First-principles data

Crystal  System  Theory  Remark  Result
amorphous HfO2 with 6.7 OH per nm²  reaction acetone → acetone* (bound by its C and its O), 1.19 nm² cell  HSE06-D3(BJ)//r²SCAN+rVV10  not checked against measurements; one patch of a glass that a learned potential made  reaction energy with the products still adsorbed, referenced to the separated reactants -0.64 eV
bare W(110)  reaction HfI4 → HfI3* + I* at a full inhibitor layer of aniline (bound by aniline → C6H6N* + ½ H2; 2.7 per nm²), less one molecule per cell,, 1.48 nm² cell  r²SCAN+rVV10  not checked against measurements  transition-state energy relative to the separated reactants -2.05 eV; activation barrier relative to the adsorbed state 0.70 eV; ΔE_TS = E_TS(with inhibitor) − E_TS(without inhibitor), best site on each surface 3.14 eV